Simulation summary

With r²SCAN+rVV10, we obtain for Cd1 Hg1 S1 Te1 (space group R3m, #160) a transmittance of daylight through a film 10 nm thick of 54 %, a plasmonic quality −ε1/ε2 at 1550 nm of 0.00, a reflectance at 1550 nm of 25 % and a contrast of the reflectance between polarisations at 1550 nm of 2 points.